Relaxed structures from a DFT study of these cases:
- a regular Ge-Ge bond with added 2 H near the interface of GeO2 on Ge(001) (model 2)
- a regular Ge-Ge bond near the interface of GeO2 on Ge(001) (model 2)

They can include metastable forms and reference structures, such as a clean host or a free molecule. Learned potentials proposed many of the starting structures, and made any amorphous part.

A periodic cell (Ge124H6O64, charge +2), relaxed in r2SCAN:
194
Lattice="11.3532 0 0 0 11.3532 0 -0.3471 0.6245 28.2975" pbc="T T T"
O 11.101 2.544 0.053
Ge 4.552 4.358 0.112
O 6.162 8.185 0.072
O 0.626 8.4 0.145
Ge 7.624 1.692 0.189
O 3.949 9.773 0.323
O 9.852 10.194 0.856
O 9.534 4.548 0.988
Ge 5.199 8.973 1.326
Ge 2.898 5.728 1.441
Ge 5.843 2.853 1.546
Ge 11.052 9.036 1.527
Ge 8.382 5.736 1.644
Ge 8.701 11.36 1.624
Ge 0.36 2.466 1.73
Ge 2.224 0.775 1.759
Ge 1.353 4.429 2.841
Ge 9.795 7.335 2.843
Ge 6.899 10.164 2.8
Ge 4.123 7.304 2.851
Ge 4.177 1.659 2.95
Ge 1.275 10.234 2.997
Ge 9.913 1.523 3.11
Ge 6.959 4.397 3.075
Ge 11.241 5.874 4.233
Ge 5.562 0.189 4.333
Ge 2.706 8.71 4.297
Ge 8.306 8.699 4.261
Ge 8.446 3.004 4.411
Ge 2.788 3.121 4.367
Ge 5.537 5.921 4.359
Ge 11.251 0.143 4.559
Ge 1.278 7.284 5.719
Ge 4.149 10.108 5.745
Ge 1.376 1.647 5.795
Ge 6.974 1.6 5.782
Ge 4.138 4.515 5.816
Ge 9.876 4.462 5.752
Ge 6.989 7.297 5.773
Ge 9.729 10.068 5.79
Ge 2.758 0.195 7.18
Ge 8.375 0.176 7.207
Ge -0.07 3.048 7.192
Ge 5.566 3.054 7.18
Ge 2.693 5.904 7.199
Ge 8.425 5.864 7.158
Ge 5.561 8.707 7.186
Ge 11.191 8.666 7.167
Ge 1.282 10.129 8.548
Ge 4.154 1.624 8.604
Ge 9.833 1.609 8.587
Ge 1.309 4.46 8.639
Ge 6.996 4.462 8.59
Ge 4.141 7.296 8.611
Ge 9.818 7.252 8.623
Ge 6.967 10.129 8.628
Ge 5.564 0.224 10.021
Ge 2.736 3.031 10.041
Ge 8.415 3.042 9.99
Ge 5.563 5.858 10.026
Ge 2.7 8.73 9.971
Ge 8.383 8.675 10.013
Ge -0.102 11.541 10.015
Ge -0.12 5.851 10.055
Ge 6.98 1.666 11.419
Ge 1.325 7.301 11.41
Ge 4.118 10.146 11.379
Ge 9.823 10.084 11.407
Ge 1.313 1.61 11.464
Ge 4.156 4.441 11.481
Ge 9.803 4.424 11.462
Ge 6.961 7.283 11.465
Ge 8.361 11.518 12.74
Ge 2.74 5.913 12.848
Ge -0.107 8.663 12.841
Ge 5.483 8.723 12.811
Ge -0.115 3.027 12.887
Ge 5.593 3.051 12.931
Ge 8.386 5.85 12.88
Ge 2.772 11.541 12.854
Ge 9.763 1.514 14.174
Ge 1.368 10.06 14.213
Ge 6.922 10.157 14.162
Ge 4.201 1.557 14.326
Ge 1.312 4.525 14.26
Ge 9.878 7.211 14.289
Ge 4.113 7.335 14.329
Ge 6.974 4.504 14.402
Ge 8.232 8.583 15.442
Ge -0.068 11.49 15.509
Ge 8.404 2.948 15.605
Ge 2.785 3.106 15.552
Ge -0.118 5.83 15.83
Ge 5.83 6.305 15.772
Ge 2.657 8.672 15.796
Ge 5.59 11.423 15.796
O 7.053 7.507 16.211
H 3.603 3.936 16.555
Ge 1.188 1.776 16.75
O 8.769 9.43 16.907
Ge 10.094 3.975 16.994
Ge 7.051 1.592 17.07
Ge 4.023 10.091 17.243
Ge 1.062 7.438 17.293
Ge 10.381 10.049 17.252
O 5.21 6.195 17.46
O 0.015 2.861 17.557
O -0.018 8.713 17.918
O 5.944 2.67 18.038
Ge 2.59 0.545 18.308
O 4.603 8.963 18.544
O 9.225 4.122 18.552
O 9.993 11.108 18.627
Ge 8.483 0.595 18.829
O 1.734 6.635 18.757
Ge 5.284 7.357 18.769
O 7.193 10.533 19.132
O 3.341 1.924 19.205
H 6.394 11.092 19.366
Ge 5.002 2.364 19.461
O 1.526 11.035 19.457
O 6.814 7.77 19.589
O 4.45 6.392 19.992
Ge 9.976 4.098 20.116
O 5.646 0.861 20.191
H 8.563 1.275 20.194
O 10.901 5.578 20.302
Ge 1.279 5.873 20.26
O 11.049 2.715 20.434
Ge 7.233 9.223 20.414
O 2.042 4.266 20.553
O 5.168 3.579 20.675
O 8.845 9.164 20.981
Ge 5.136 5.264 21.137
Ge 1.026 11.097 21.087
O 8.687 3.811 21.244
Ge 1.066 3.103 21.423
O 10.707 11.118 21.442
O 6.718 5.779 21.642
O 1.763 1.403 21.65
O 1.673 6.815 21.673
O 6.259 9.984 21.676
Ge 5.645 11.613 21.849
O 1.762 9.841 21.995
H 2.608 1.256 22.131
O 4.037 8.285 22.294
Ge 9.695 9.97 22.306
Ge 7.98 4.868 22.433
O 4.004 11.343 22.419
O 4.059 5.373 22.507
Ge 3.1 6.815 22.685
O 6.356 1.486 22.8
Ge 3.296 9.771 22.815
O 9.268 5.915 22.946
O 0.593 3.568 23.002
O 10.385 8.619 23.138
O 8.702 10.999 23.295
O 7.34 3.964 23.764
Ge 9.363 7.385 23.878
O 7.725 8.02 23.993
Ge 6.69 2.432 24.243
O 0.648 11.145 24.19
O 2.706 6.94 24.378
H 1.303 10.448 24.374
O 2.984 9.736 24.537
Ge 0.935 3.307 24.711
O 2.582 2.713 24.762
Ge 8.447 11.269 25.019
O 7.885 1.568 25.163
O 5.326 2.853 25.212
O 10.255 7.134 25.33
O 5.125 8.184 25.296
O 0.691 4.882 25.353
Ge 3.38 8.213 25.392
Ge 6.831 8.53 25.429
O -0.13 2.153 25.464
O 7.126 10.26 25.574
Ge 0.124 11.788 25.734
Ge 3.796 2.757 26.031
O 9.865 11.127 26.027
Ge 10.773 5.722 26.207
O 9.375 4.711 26.501
O 7.525 7.572 26.702
O 2.511 8.184 26.873
O 3.829 1.287 26.976
O 3.44 4.146 27.025
O 1.282 11.334 26.954
H 6.606 1.813 27.222
O 5.311 6.118 27.611
O 0.188 6.356 27.623
Ge 2.657 11.784 28.002
Ge 9.15 3.889 28.051
Ge 1.313 7.635 28.086
Ge 6.582 7.231 28.154

A periodic cell (Ge124H6O64, charge +2), relaxed in r2SCAN:
194
Lattice="11.3532 0 0 0 11.3532 0 -0.3471 0.6245 28.2975" pbc="T T T"
O 11.109 2.543 0.054
Ge 4.564 4.327 0.083
O 6.165 8.18 0.073
Ge 7.634 1.685 0.167
O 0.647 8.395 0.159
O 3.938 9.774 0.332
O 9.862 10.187 0.857
O 9.536 4.531 1.007
Ge 5.193 8.966 1.318
Ge 2.907 5.702 1.427
Ge 5.853 2.838 1.534
Ge 11.06 9.029 1.529
Ge 8.387 5.733 1.639
Ge 8.704 11.354 1.609
Ge 2.228 0.766 1.74
Ge 0.366 2.459 1.73
Ge 1.362 4.421 2.841
Ge 4.124 7.289 2.84
Ge 9.802 7.328 2.841
Ge 6.903 10.157 2.793
Ge 4.182 1.65 2.938
Ge 1.284 10.234 2.994
Ge 9.914 1.517 3.103
Ge 6.961 4.392 3.065
Ge 11.252 5.872 4.231
Ge 5.57 0.187 4.327
Ge 2.715 8.705 4.29
Ge 8.316 8.695 4.257
Ge 8.452 3.003 4.404
Ge 2.798 3.113 4.362
Ge 5.544 5.917 4.352
Ge 11.257 0.143 4.554
Ge 9.883 4.461 5.747
Ge 1.288 7.285 5.718
Ge 4.158 10.105 5.74
Ge 1.384 1.645 5.792
Ge 6.982 1.6 5.779
Ge 4.147 4.512 5.811
Ge 6.997 7.293 5.768
Ge 9.741 10.065 5.787
Ge 2.769 0.196 7.179
Ge 8.385 0.173 7.2
Ge -0.06 3.05 7.189
Ge 5.578 3.058 7.181
Ge 2.704 5.905 7.196
Ge 8.435 5.864 7.157
Ge 5.573 8.707 7.181
Ge 11.209 8.673 7.171
Ge 4.163 1.629 8.605
Ge 9.843 1.606 8.578
Ge 1.32 4.463 8.637
Ge 7.007 4.466 8.597
Ge 4.153 7.298 8.609
Ge 9.829 7.258 8.617
Ge 1.304 10.135 8.562
Ge 6.976 10.13 8.626
Ge 5.577 0.23 10.02
Ge 2.749 3.04 10.046
Ge 8.427 3.031 9.985
Ge -0.107 5.861 10.049
Ge 5.574 5.87 10.034
Ge 2.732 8.737 9.984
Ge 8.396 8.68 10.011
Ge -0.088 11.556 10.02
Ge 6.988 1.666 11.428
Ge 9.82 4.419 11.44
Ge 1.343 7.309 11.406
Ge 9.834 10.096 11.402
Ge 4.157 10.152 11.402
Ge 1.328 1.624 11.478
Ge 4.168 4.45 11.491
Ge 6.977 7.295 11.474
Ge -0.095 8.673 12.825
Ge 8.376 11.521 12.751
Ge -0.092 3.065 12.895
Ge 5.602 3.056 12.941
Ge 8.384 5.816 12.851
Ge 2.756 5.935 12.858
Ge 5.544 8.758 12.857
Ge 2.792 11.549 12.862
Ge 9.761 1.562 14.156
Ge 9.868 7.202 14.217
Ge 1.379 10.063 14.215
Ge 4.208 1.565 14.345
Ge 1.325 4.57 14.293
Ge 4.143 7.357 14.329
Ge 6.974 10.199 14.254
Ge 6.984 4.502 14.415
Ge 8.28 8.534 15.455
Ge -0.045 11.551 15.464
Ge 8.4 2.942 15.631
Ge 2.8 3.126 15.572
Ge -0.161 5.888 15.836
Ge 5.832 6.304 15.777
Ge 2.719 8.731 15.81
Ge 5.64 11.514 15.851
O 7.055 7.51 16.211
H 3.623 3.949 16.575
Ge 1.171 1.835 16.78
Ge 10.08 4.016 16.994
O 9.088 9.031 16.966
Ge 7.064 1.653 17.189
Ge 10.35 10.192 17.219
Ge 1.177 7.405 17.3
Ge 4.12 10.119 17.285
O 5.17 6.198 17.439
O 0.056 2.972 17.585
O 0.242 8.989 18.035
O 5.913 2.776 18.057
Ge 2.529 0.502 18.328
O 9.151 4.203 18.49
O 9.942 11.299 18.503
O 4.53 8.912 18.55
H 0.797 9.5 18.68
O 1.725 6.622 18.794
Ge 5.277 7.33 18.783
Ge 8.294 0.471 18.936
O 7.309 10.35 18.896
O 3.359 2.136 19.174
H 2.758 2.862 19.485
O 1.558 10.921 19.491
Ge 5.13 2.454 19.563
O 6.8 7.697 19.575
O 4.415 6.359 19.98
O 5.535 0.87 20.137
Ge 9.813 4.199 20.099
O 10.81 5.642 20.222
Ge 7.277 9.24 20.24
H 8.43 1.104 20.317
Ge 1.2 5.794 20.265
O 1.849 4.118 20.438
O 10.764 2.775 20.499
O 5.216 3.663 20.765
O 8.852 9.062 20.939
O 8.402 4.022 21.085
Ge 5.089 5.35 21.234
Ge 1.068 11.196 21.188
O 10.718 11.011 21.349
Ge 0.868 2.973 21.436
O 1.702 1.448 21.485
O 6.322 9.963 21.541
O 1.571 6.737 21.675
Ge 5.687 11.564 21.773
O 6.577 5.926 21.907
O 1.814 9.875 21.999
Ge 9.693 9.899 22.236
O 3.97 8.227 22.318
Ge 7.893 4.928 22.483
O 3.89 5.338 22.493
O 4.156 11.271 22.536
O 6.47 1.475 22.651
Ge 2.98 6.806 22.718
Ge 3.334 9.774 22.84
O 0.52 3.601 22.998
O 9.27 5.87 22.965
O 10.398 8.575 23.109
O 8.726 10.936 23.252
O 7.377 3.904 23.776
Ge 9.38 7.361 23.869
O 7.731 7.961 23.988
Ge 6.686 2.357 24.154
O 0.628 11.123 24.161
H 1.306 10.446 24.337
O 2.613 6.935 24.414
O 2.977 9.715 24.561
Ge 0.897 3.279 24.69
O 2.532 2.677 24.765
Ge 8.442 11.208 24.967
O 7.851 1.495 25.118
O 5.288 2.749 25.092
O 10.276 7.122 25.323
O 5.111 8.11 25.288
O -0.176 2.123 25.436
O 0.693 4.84 25.386
Ge 3.364 8.194 25.397
Ge 6.817 8.484 25.401
O 7.111 10.211 25.531
Ge 0.101 11.761 25.704
Ge 3.792 2.718 25.974
O 9.849 11.084 26.001
Ge 10.779 5.712 26.205
O 9.368 4.721 26.512
O 7.525 7.559 26.696
O 2.545 8.162 26.911
O 1.263 11.329 26.936
O 3.829 1.277 26.97
O 3.503 4.129 26.97
H 6.623 1.825 27.189
O 5.328 6.104 27.623
O 0.181 6.352 27.628
Ge 2.646 11.773 27.972
Ge 9.157 3.887 28.052
Ge 6.59 7.229 28.148
Ge 1.317 7.619 28.089

A periodic cell (Ge124H6O64, charge +2), relaxed in r2SCAN:
194
Lattice="11.3532 0 0 0 11.3532 0 -0.3471 0.6245 28.2975" pbc="T T T"
O 11.071 2.522 0.012
Ge 4.551 4.351 0.09
O 6.228 8.215 0.085
Ge 7.592 1.662 0.164
O 0.688 8.46 0.154
O 3.947 9.75 0.234
O 9.839 10.186 0.828
O 9.504 4.497 1.005
Ge 5.181 8.976 1.288
Ge 2.877 5.688 1.441
Ge 5.828 2.838 1.527
Ge 11.036 9.034 1.516
Ge 8.678 11.341 1.605
Ge 2.192 0.727 1.685
Ge 0.34 2.438 1.69
Ge 8.37 5.706 1.655
Ge 1.327 4.395 2.83
Ge 4.111 7.292 2.82
Ge 9.787 7.317 2.826
Ge 6.875 10.152 2.789
Ge 4.145 1.627 2.9
Ge 1.256 10.224 2.988
Ge 9.895 1.509 3.087
Ge 6.938 4.374 3.074
Ge 11.229 5.858 4.224
Ge 8.294 8.684 4.245
Ge 5.54 0.184 4.314
Ge 2.768 3.087 4.343
Ge 5.52 5.913 4.344
Ge 2.697 8.697 4.278
Ge 8.434 2.988 4.404
Ge 11.237 0.141 4.546
Ge 9.86 4.453 5.746
Ge 1.269 7.274 5.705
Ge 4.133 10.1 5.734
Ge 1.361 1.636 5.793
Ge 6.956 1.588 5.773
Ge 4.12 4.497 5.791
Ge 6.977 7.284 5.761
Ge 9.719 10.058 5.774
Ge 2.743 0.186 7.179
Ge 8.363 0.164 7.194
Ge -0.082 3.044 7.189
Ge 5.553 3.05 7.17
Ge 2.682 5.891 7.185
Ge 8.412 5.857 7.156
Ge 5.552 8.701 7.174
Ge 11.185 8.661 7.157
Ge 4.14 1.624 8.6
Ge 9.819 1.6 8.578
Ge 1.298 4.459 8.635
Ge 6.982 4.455 8.59
Ge 4.131 7.286 8.599
Ge 9.809 7.252 8.616
Ge 1.271 10.122 8.554
Ge 6.956 10.122 8.621
Ge 5.556 0.224 10.012
Ge 2.726 3.036 10.044
Ge 8.403 3.028 9.987
Ge 5.553 5.857 10.027
Ge 2.701 8.723 9.971
Ge 8.377 8.677 10.011
Ge -0.116 11.543 10.02
Ge 11.224 5.853 10.05
Ge 6.966 1.657 11.427
Ge 9.796 4.418 11.449
Ge 1.319 7.3 11.409
Ge 4.122 10.146 11.379
Ge 9.804 10.093 11.418
Ge 1.304 1.615 11.47
Ge 4.148 4.445 11.492
Ge 6.958 7.284 11.463
Ge -0.109 8.673 12.833
Ge 5.502 8.74 12.819
Ge 8.337 11.519 12.772
Ge -0.123 3.04 12.893
Ge 5.584 3.047 12.941
Ge 8.373 5.831 12.867
Ge 2.735 5.926 12.864
Ge 2.776 11.55 12.851
Ge 9.734 1.548 14.185
Ge 9.865 7.208 14.249
Ge 1.365 10.08 14.208
Ge 6.905 10.165 14.231
Ge 4.203 1.548 14.348
Ge 1.306 4.535 14.277
Ge 4.12 7.37 14.326
Ge 6.967 4.498 14.41
Ge 8.244 8.553 15.45
Ge -0.091 11.507 15.487
Ge 2.779 3.097 15.564
Ge 8.373 2.95 15.655
Ge -0.133 5.868 15.823
Ge 5.815 6.304 15.757
Ge 2.692 8.741 15.803
Ge 5.578 11.452 15.876
O 7.063 7.474 16.208
H 3.589 3.927 16.571
Ge 1.152 1.788 16.759
O 8.898 9.249 16.944
Ge 10.088 4.017 16.994
Ge 7.07 1.57 17.16
Ge 1.099 7.489 17.247
Ge 10.419 10.053 17.237
O 5.158 6.188 17.424
Ge 3.998 10.125 17.379
O 0.041 2.938 17.571
O 0.165 8.844 17.946
O 5.909 2.599 18.105
Ge 2.484 0.649 18.46
O 9.259 4.231 18.562
O 4.507 8.893 18.584
O 10.081 11.18 18.583
O 1.77 6.627 18.713
Ge 5.273 7.319 18.763
Ge 8.421 0.455 18.879
O 7.313 10.423 18.928
O 3.252 2.144 19.2
H 0.311 11.447 19.413
Ge 4.991 2.299 19.547
O 6.809 7.71 19.528
H 2.439 3.688 19.753
O 1.231 11.518 19.782
O 4.452 6.315 19.975
Ge 9.975 4.161 20.133
H 8.54 1.147 20.241
Ge 1.285 5.982 20.236
Ge 7.286 9.246 20.2
O 5.346 0.747 20.256
O 10.945 5.62 20.345
O 11.035 2.785 20.503
O 2.026 4.213 20.488
O 5.245 3.568 20.687
O 8.894 9.07 20.861
Ge 5.183 5.241 21.143
O 8.666 3.856 21.219
O 6.37 9.919 21.55
O 10.782 10.999 21.537
Ge 1.022 3.039 21.569
O 6.718 5.806 21.721
O 1.746 6.77 21.697
O 2.236 9.995 21.744
Ge 1.113 11.299 21.736
Ge 5.779 11.535 21.856
O 1.788 1.551 21.997
Ge 9.638 9.86 22.223
O 4.16 8.143 22.37
Ge 7.985 4.864 22.465
O 4.048 5.249 22.473
O 6.579 1.526 22.608
Ge 3.171 6.72 22.739
Ge 3.543 9.694 22.875
O 0.772 3.967 22.995
O 9.304 5.873 22.967
O 4.479 11.149 22.96
O 10.365 8.576 23.135
O 8.605 10.875 23.197
O 7.407 3.929 23.799
Ge 9.369 7.343 23.896
O 0.877 11.071 23.894
O 7.716 7.935 24.016
Ge 6.756 2.356 24.145
H 1.501 10.352 24.193
O 2.804 6.746 24.441
O 2.839 9.517 24.482
Ge 1.004 3.401 24.667
O 2.59 2.703 24.791
Ge 8.495 11.196 24.92
O -0.116 2.1 25.031
O 7.929 1.486 25.106
O 5.351 2.717 25.086
O 10.304 7.101 25.324
O 5.113 8.283 25.314
Ge 3.373 8.097 25.424
Ge 6.847 8.493 25.446
Ge 0.242 11.789 25.434
O 0.723 4.815 25.591
O 7.253 10.194 25.634
O 10.041 11.035 25.735
Ge 3.868 2.739 25.984
Ge 10.738 5.713 26.275
O 9.325 4.712 26.509
O 7.518 7.507 26.709
O 1.401 11.38 26.66
O 3.557 4.169 26.936
O 2.498 8.085 26.896
O 3.894 1.322 27.009
H 6.602 1.798 27.177
O 5.261 6.185 27.641
O 0.062 6.409 27.709
Ge 2.66 11.763 27.898
Ge 9.107 3.861 28.047
Ge 1.281 7.62 28.122
Ge 6.584 7.231 28.178

A periodic cell (Ge124H6O64, charge +2), relaxed in r2SCAN:
194
Lattice="11.3532 0 0 0 11.3532 0 -0.3471 0.6245 28.2975" pbc="T T T"
O 11.068 2.52 0.012
Ge 4.553 4.344 0.08
O 6.234 8.217 0.081
Ge 7.593 1.665 0.16
O 0.71 8.482 0.165
O 3.949 9.752 0.233
O 9.843 10.19 0.826
O 9.504 4.489 1.018
Ge 5.183 8.974 1.282
Ge 2.876 5.686 1.426
Ge 5.828 2.837 1.524
Ge 11.04 9.041 1.519
Ge 8.678 11.343 1.601
Ge 2.193 0.728 1.681
Ge 0.339 2.438 1.688
Ge 8.373 5.708 1.652
Ge 1.329 4.396 2.825
Ge 4.109 7.287 2.811
Ge 9.791 7.319 2.823
Ge 6.876 10.151 2.786
Ge 4.147 1.626 2.898
Ge 1.258 10.228 2.991
Ge 9.895 1.509 3.086
Ge 6.938 4.376 3.07
Ge 11.232 5.858 4.221
Ge 8.296 8.684 4.242
Ge 5.542 0.183 4.312
Ge 2.77 3.087 4.34
Ge 5.52 5.913 4.34
Ge 2.699 8.695 4.274
Ge 8.434 2.989 4.4
Ge 11.238 0.143 4.547
Ge 9.862 4.452 5.743
Ge 1.272 7.273 5.704
Ge 4.136 10.098 5.731
Ge 1.363 1.637 5.792
Ge 6.959 1.588 5.77
Ge 4.122 4.495 5.789
Ge 6.978 7.283 5.758
Ge 9.722 10.057 5.774
Ge 2.745 0.184 7.177
Ge 8.365 0.163 7.192
Ge -0.08 3.043 7.188
Ge 5.556 3.049 7.169
Ge 2.685 5.889 7.183
Ge 8.414 5.855 7.152
Ge 5.554 8.699 7.172
Ge 11.188 8.659 7.156
Ge 4.144 1.62 8.598
Ge 9.822 1.597 8.577
Ge 1.302 4.456 8.633
Ge 6.985 4.454 8.59
Ge 9.812 7.248 8.613
Ge 4.134 7.284 8.598
Ge 1.275 10.12 8.556
Ge 6.959 10.119 8.619
Ge 2.729 3.031 10.042
Ge 8.407 3.026 9.986
Ge 11.228 5.85 10.048
Ge 5.555 5.857 10.028
Ge 2.705 8.72 9.974
Ge 8.381 8.673 10.008
Ge -0.114 11.54 10.021
Ge 5.559 11.572 10.011
Ge 6.97 1.653 11.424
Ge 9.802 4.413 11.447
Ge 1.322 7.295 11.411
Ge 4.129 10.142 11.384
Ge 9.808 10.085 11.418
Ge 1.309 1.611 11.471
Ge 4.149 4.441 11.489
Ge 6.962 7.284 11.465
Ge -0.108 8.664 12.837
Ge 5.51 8.74 12.83
Ge 8.342 11.513 12.768
Ge -0.115 3.039 12.895
Ge 5.588 3.044 12.936
Ge 8.379 5.829 12.86
Ge 2.738 5.92 12.865
Ge 2.776 11.54 12.854
Ge 9.743 1.539 14.176
Ge 1.372 10.065 14.213
Ge 6.917 10.168 14.244
Ge 4.202 1.548 14.344
Ge 1.305 4.539 14.287
Ge 9.866 7.197 14.253
Ge 4.126 7.359 14.328
Ge 6.975 4.495 14.399
Ge 8.254 8.548 15.459
Ge -0.091 11.491 15.485
Ge 8.389 2.951 15.637
Ge 2.786 3.099 15.565
Ge -0.134 5.868 15.841
Ge 5.825 6.293 15.754
Ge 2.676 8.703 15.81
Ge 5.588 11.475 15.88
O 7.053 7.484 16.207
H 3.596 3.919 16.581
Ge 1.153 1.785 16.747
Ge 10.092 4.002 17
O 8.926 9.206 16.963
Ge 7.092 1.588 17.158
Ge 10.43 10.045 17.249
Ge 1.099 7.467 17.292
O 5.183 6.156 17.424
Ge 4.035 10.081 17.351
O 0.033 2.904 17.576
O 0.207 8.873 17.959
O 5.946 2.634 18.129
Ge 2.42 0.546 18.44
O 9.221 4.165 18.537
O 4.563 8.878 18.562
O 10.079 11.184 18.582
O 1.761 6.603 18.721
Ge 5.306 7.292 18.758
Ge 8.422 0.455 18.877
O 7.307 10.425 18.903
O 3.32 2.154 19.201
H 0.286 11.504 19.44
H 2.76 2.936 19.463
O 6.846 7.687 19.519
Ge 5.111 2.353 19.609
O 1.213 11.567 19.793
O 4.463 6.321 19.97
Ge 9.905 4.191 20.133
H 8.524 1.14 20.243
Ge 1.266 5.86 20.22
Ge 7.301 9.239 20.17
O 5.336 0.766 20.265
O 10.878 5.65 20.256
O 1.943 4.182 20.422
O 10.895 2.816 20.639
O 5.277 3.604 20.76
O 8.913 9.105 20.826
O 8.489 3.978 21.11
Ge 5.132 5.29 21.203
Ge 0.995 3.152 21.547
O 6.359 9.903 21.507
O 1.664 6.794 21.64
O 10.782 11.035 21.567
O 2.243 10.09 21.746
Ge 1.097 11.376 21.841
O 6.615 5.879 21.877
Ge 5.802 11.519 21.858
O 1.752 1.639 21.982
Ge 9.641 9.871 22.211
O 4.089 8.139 22.352
Ge 7.935 4.902 22.472
O 3.932 5.262 22.464
O 6.604 1.523 22.583
Ge 3.049 6.739 22.709
O 9.29 5.878 22.943
Ge 3.536 9.707 22.863
O 0.74 4.011 23.035
O 4.522 11.13 22.975
O 10.362 8.587 23.125
O 8.57 10.852 23.184
O 7.448 3.908 23.803
Ge 9.375 7.343 23.88
O 0.91 11.122 23.896
O 7.721 7.93 24.009
Ge 6.763 2.348 24.13
H 1.552 10.411 24.2
O 2.714 6.789 24.422
O 2.841 9.554 24.481
Ge 0.991 3.412 24.674
O 2.563 2.677 24.805
Ge 8.482 11.177 24.908
O -0.141 2.116 25.05
O 5.332 2.698 25.035
O 7.916 1.466 25.105
O 10.328 7.086 25.292
O 5.097 8.255 25.288
Ge 3.35 8.109 25.402
Ge 6.832 8.478 25.429
Ge 0.229 11.813 25.445
O 7.241 10.178 25.63
O 0.74 4.788 25.67
O 10.043 11.015 25.7
Ge 3.866 2.729 25.966
Ge 10.743 5.718 26.279
O 9.319 4.731 26.518
O 7.509 7.499 26.696
O 1.391 11.383 26.66
O 3.585 4.168 26.914
O 2.501 8.097 26.892
O 3.898 1.319 27.003
H 6.601 1.801 27.173
O 5.263 6.185 27.648
O 0.029 6.453 27.712
Ge 2.662 11.764 27.893
Ge 9.107 3.866 28.046
Ge 1.281 7.632 28.115
Ge 6.589 7.231 28.173
